## SrCaCd4Al4N8 (P1)
SOGGA11 results
average electron effective mass: 0.26 m0

## BeCu2TiTe4 (I-4)
PBEsol results
average electron effective mass: 0.75 m0